First-principles data

Calculations on a vacant sulfur site in hexagonal ordered GaSe0.75S0.25 in P63mc with r2SCAN+rVV10 with HSE06 band edges yield an unpaired-spin count for q = 0 of 0.00, an unpaired-spin count for q = -1 of 1 and an unpaired-spin count for q = -2 of 0.00.
Calculations on a vacant scandium site in rhombohedral Sc6MoO12 in R-3 with r2SCAN with HSE06 band edges yield an unpaired-spin count for q = +3 of 0.00, an unpaired-spin count for q = +2 of 1, an unpaired-spin count for q = +1 of 0.00, an unpaired-spin count for q = 0 of 1, an unpaired-spin count for q = -1 of 0.00 and an unpaired-spin count for q = -3 of 0.00.
Calculations on Ni on Ca's site in CaBi2O4 in C2/c (site 8f at 0.21 0.21 0.34) with r2SCAN with HSE06 band edges yield an unpaired-spin count for q = +2 of 0.00, an unpaired-spin count for q = +1 of 1 and an unpaired-spin count for q = 0 of 2.
With r2SCAN with HSE06 band edges, we obtain for interstitial phosphorus in triclinic BaSi7P10 in P1 (remark: further charges may be stable) an unpaired-spin count for q = +3 of 0.00, an unpaired-spin count for q = +2 of 1 and an unpaired-spin count for q = +1 of 0.00.